First-principles data

When a nonpolar o-phase (Pbcn) HfO₂ (001) film with 6 layers of metal ions and vacuum on both sides (indices in the a, b, c = 4.9, 5.7, 5.2 Å setting, adsorbate-free) is calculated with r2SCAN+rVV10 (remark: not checked against measurements), the effective coordination number in cation layer 1 (counted from the surface, mean of both faces) is 4.6, the effective coordination number in cation layer 2 (counted from the surface, mean of both faces) is 5.9 and the effective coordination number in cation layer 3 (counted from the surface, mean of both faces) is 5.9.
We ran r2SCAN+rVV10 on a slab model of the tetragonal ZrO₂ (101) surface (P42/nmc, free-standing, 5 cation layers) (indexed with a = 3.6 Å, b = 3.6 Å, c = 5.2 Å, 1 × (O → 2 F) per 45 Å² surface cell on each side) (remark: not checked against measurements) and found that its effective coordination number in cation layer 1 (counted from the surface, mean of both faces) is 5.7, its effective coordination number in cation layer 2 (counted from the surface, mean of both faces) is 6.7 and its effective coordination number in cation layer 3 (counted from the surface, mean of both faces) is 6.7.
We ran r2SCAN+rVV10 on a free-standing (100) film of 6 cation layers cut from polar orthorhombic (Pca21) Hf0.5Zr0.5O2 (polar axis c, Hf and Zr in alternate planes, with 1 × (O replaced by 2 F) on each face per 26 Å² cell) (remark: not checked against measurements) and found that its effective coordination number in cation layer 1 (counted from the polarization's positive face) is 6.1, its effective coordination number in cation layer 2 (counted from the polarization's positive face) is 6.6, its effective coordination number in cation layer 3 (counted from the polarization's positive face) is 6.7, its effective coordination number in cation layer 4 (counted from the polarization's positive face) is 6.7, its effective coordination number in cation layer 5 (counted from the polarization's positive face) is 6.6 and its effective coordination number in cation layer 6 (counted from the polarization's positive face) is 6.0.